1. C₂H₉N₄O₄P (Cc, no. 9): LDA (remark: doubtful: it includes the strain energy of another functional's geometry) formation energy per atom -1.00 eV atom⁻¹
2. beta-tridymite silica (P6₃/mmc, no. 194), +2.25% [112̄0]/[0001] shear strain: HSE06 theoretical band-gap energy 7.18 eV [experiment: unstrained SiO2 (phase not stated): band gap = 9.0 eV (indirect)]
3. ordered Cd₀.₅Mg₀.₅O (I4̄2d, no. 122): LDA+U hole effective mass mh* harmonically averaged over directions 0.820 m_e
4. Hg₂Pb₂SeTe₃ (Cm, no. 8): MACE-MPA-0 (machine-learned potential) formation energy per atom -0.27 eV atom⁻¹
5. CsSbSeTe (R3m, no. 160): PET-OMAD-S (machine-learned potential) atomic volume 34.9 A^3/atom
6. InAu₅ (P4/mmm, no. 123): AM05 (remark: doubtful: it includes the strain energy of another functional's geometry) energy per atom referenced to the R32 structure 38.79 meV per atom
7. C₅H₁₆N₂O₁₀P₂ (P1̄, no. 2): rVV10 longest O bond length in the first coordination shell 1.722 Å
8. Zr₃SSe₃Te₂ (P3m1, no. 156), (0001)-plane biaxial strain: +1.2%: r2SCAN+D3(BJ) unit cell dimension a 3.867 Å, lattice parameter c 18.93 Å, volumetric mass density 5.405 g/cm³, mean NN distance 2.716 Å, min. S–1NN distance 2.594 Å, longest S bond length in the first coordination shell 2.594 Å
9. HfSi₆C₃Ge₄ (R3m, no. 160): PBEsol theoretical band-gap energy 0.00 eV
10. NbHfSi₄C₆ (Cm, no. 8): r²SCAN volumetric mass density 5.356 g/cm³, mean NN distance 1.926 Å, unit cell dimension a 5.547 Å, b 9.793 Å, lattice parameter c 5.540 Å, conventional unit cell angle β 110.1 °
11. CuCaO₂ (P2₁/m, no. 11): r²SCAN theoretical band-gap energy 0.00 eV [experiment: CuCaO2 (P4/mmm): band gap = 1.5 eV]
12. CoPt₄Fe₅ (P4/mmm, no. 123): PBEsol formation energy per atom -0.15 eV atom⁻¹
13. Np2Rh2Zn (P4/mbm): PBEsol volumetric mass density 13.25 g/cm³, mean NN distance 2.680 Å, unit cell dimension a 7.058 Å, lattice parameter c 3.751 Å, Zn-site bond length averaged over the 4 nearest neighbours 2.676 Å
14. Al₁₀Pt₂WMoNb₂ (Fmm2, no. 42): WC density of states within about 0.4 eV of the Fermi energy 0.451 states/eV per atom
15. Bi₃Sc₄S (Cmmm, no. 65): r²SCAN volumetric mass density 7.034 g/cm³, mean NN distance 2.848 Å, unit cell dimension a 8.278 Å, b 11.65 Å, lattice parameter c 4.106 Å, Bi-site bond length averaged over the 6 nearest neighbours 2.958 Å
16. ordered Sc₄.₅Al₁.₅N (P3̄m1, no. 164), (0001)-plane biaxial strain: +3%: PBEsol density of states within about 0.4 eV of the Fermi energy 0.792 states/eV per atom, strain-induced change in total energy 20.54 meV per atom, mean biaxial stress (tension positive) 5.803 GPa
17. hafnium tungstate (P3̄m1, no. 164): HSE06+D3(BJ) theoretical lowest direct bandgap 5.159 eV
18. Mo₃TiSe₅Te₃ (Cm, no. 8), (100)-plane biaxial strain: +0.75%: OFR2 theoretical band-gap energy 0.00 eV
19. C₁₄Cl₈S₂ (P2₁/c, no. 14): LDA hole effective mass mh* harmonically averaged over directions 1.752 m_e
20. AgRuF₆ (P3̄1c, no. 163), external pressure of 10 GPa: HSE06 unit cell dimension a 4.930 Å, lattice parameter c 9.340 Å, volumetric mass density 5.455 g/cm³, mean NN distance 1.905 Å, min. F–1NN distance 1.843 Å, longest F bond length in the first coordination shell 1.843 Å
21. HfZrCdC (Amm2), +3.38% shear strain between [100] and [010]: r²SCAN mean NN distance 2.396 Å, min. Zr–1NN distance 2.243 Å, longest Zr bond length in the first coordination shell 2.331 Å
22. Sr2AgTl (P21/m): r²SCAN volumetric mass density 5.924 g/cm³, mean NN distance 3.179 Å, b 4.883 Å, conventional unit cell angle β 108.6 °, Tl-site bond length averaged over the 2 nearest neighbours 2.943 Å
23. PbBa₂S₃ (P3̄m1, no. 164), P3̄m1 ordered phase, 33% dissimilar pairs: PET-OMat-S (machine-learned potential) atomic volume 31.4 A^3/atom
24. In5GaNAs5 (Cm): r²SCAN min. In–1NN distance 2.235 Å, longest In bond length in the first coordination shell 2.717 Å